DFT results

| Compound | Case | Method | Remark | Lattice thermal conductivity (LTC) with 1 × 10^17 defects/cm^3 at T = 300 K [W/mK] | Lattice component of the thermal conductivity at 300 K with 1 × 10¹⁸ defects per cm³ [W/mK] | Phononic thermal conductivity at 300 K with 1 × 10¹⁹ defects per cubic centimetre [W/mK] | k_ph (300 K, defect conc. 1e20 cm⁻³) [W/mK] |
|---|---|---|---|---|---|---|---|
| 4H-silicon carbide | Zn_i, polytype 4H, defect charge +2, excl. free-carrier scattering, directional avg. | PBEsol (partly with r2SCAN force constants) + T-matrix and Boltzmann transport | the same calculation in r2SCAN missed its lab check on dopants that give free carriers; the defect's scattering is probably a little low | 422 | 400 | 310 | 163 |